Formula & Symmetry & Theory & Result \\
\hline
Bi-II & - & r2SCAN+rVV10 & ⟨V$_{Bader}$⟩(Bi) 33.1 Å^3 \\
NbRuP & Pnma & r²SCAN & real permittivity ε′ at 633 nm 9.3; imaginary part of the dielectric function at 633 nm 31 \\
tetragonal Ga$_6$SnZn$_2$ & P4/mmm, no. 123 & r²SCAN & optical absorption per unit volume of a small spherical particle in water between 400 and 700 nm 3.0 μm²/μm³; optical absorption per unit volume of a small spherical particle in water between 700 and 1350 nm 0.90 μm²/μm³ \\
cubic AlCuNiPd & F$\bar{4}$3m, no. 216 & r²SCAN & absorptive part of the interband relative permittivity at 0.5 eV 39; absorptive part of the interband relative permittivity at 0.75 eV 19; absorptive part of the interband relative permittivity at 1 eV 13; absorptive part of the interband relative permittivity at 1.25 eV 16; absorptive part of the interband relative permittivity at 1.5 eV 16; absorptive part of the interband relative permittivity at 2 eV 14 \\
Sr8Al & I4/mmm & r²SCAN & 450 nm reflectance 53 %; 550 nm reflectance 61 %; 633 nm reflectance 64 %; 650 nm reflectance 64 % \\
rhombohedral AlLu$_3$O$_6$ & R$\bar{3}$, no. 148 & r²SCAN & bulk-to-shear modulus ratio 2.20; longitudinal sound velocity v$_L$ 5.71 km/s; transverse sound velocity 3.04 km/s; v$_m$ 3.40 km/s; Debye temperature 437 K; minimal lattice thermal conductivity (k$_{min}$) 1.2 W/(m K) \\
Ta2NiP & Amm2 & r²SCAN & optical absorption per unit volume of a small spherical particle in water between 400 and 700 nm 12 μm²/μm³; optical absorption per unit volume of a small spherical particle in water between 700 and 1350 nm 4.2 μm²/μm³ \\
monoclinic AgCa$_2$Cl$_8$Mn & P2/m, no. 10 & r2SCAN+U+rVV10 & magnetic moment at the Ag site -0.32 μB; magnetic moment at the Mn site 4.39 μB \\
orthorhombic Ca$_2$IrO$_5$Sr & Immm, no. 71 & r²SCAN & bulk-to-shear modulus ratio 2.20; longitudinal sound velocity v$_L$ 6.09 km/s; transverse sound velocity 3.24 km/s; v$_m$ 3.62 km/s; Debye temperature 453 K; minimal lattice thermal conductivity (k$_{min}$) 1.2 W/(m K) \\
triclinic Ag$_3$Ga$_3$Zn$_2$ & P$\bar{1}$, no. 2 & r²SCAN & single-crystal elastic constant C45 10.8 GPa; single-crystal elastic constant C46 -4.1 GPa; single-crystal elastic constant C56 -7.0 GPa \\
rhombohedral Rb$_3$S$_8$Sc$_3$U & R$\bar{3}$m, no. 166 & r2SCAN+rVV10 & m$_h$ (∥ ab) 11 m_0 \\
Hf2CP & R-3m & r²SCAN & absorptive part of the interband relative permittivity at 3 eV 12; absorptive part of the interband relative permittivity at 5 eV 11 \\